Calculated properties

H_i point defect near the interface of a-HfO2 on a-InGaZn4O7 (site in a-HfO2 at 1.1 Å from interface no. 1, bound to 1 O in the +1 state and to 1 Hf plus 1 Zn in the -1 state) was studied in TASK (remark: one site in one model; shallow levels aren't counted), where its thermodynamically stable charge state for all Fermi levels in the gap of amorphous InGaZn4O7 equals 1 e.
O vacancy with added H near the amorphous Al2O3/amorphous InGaZn4O7 interface (distance from interface 1 into the amorphous Al2O3: 1.9 Å) was studied in r²SCAN (remark: one site in one model; shallow levels aren't counted; the passivant doesn't stay bonded at the defect), where its thermodynamically stable charge state for all Fermi levels in the gap of amorphous InGaZn4O7 equals 3 e.